Within DD-PBE0 on HSE06 geometries, Pd substituting for Ti in tetragonal STO (charge -2, spin 1, about Ci symmetry, nucleus: Pd with 6 O at 2.12 Å, part of the defect and with the most spin) (remark: transition-metal guests' couplings missed their lab check; some of the distortion may be the host's own; the orbital term is left out, and may be large) is found to have a ¹⁰⁵Pd axial hyperfine constant b (with A∥ = a + 2b) of -0.87 MHz.